Ir4CuNi3 in P-1 was studied in BLYP, where its electronic density of states near the Fermi level (within about 0.4 eV) equals 1.305 states/eV per atom. C₁₂H₁₆Cl₂AuN₄O₂ in No. 2 ((001) biaxial strain, ε = +0.8%) was studied in rVV10, where its total energy per atom referenced to zero strain equals 0.099 meV per atom and its mean in-plane stress σ∥ (positive = tensile) equals 0.183 GPa.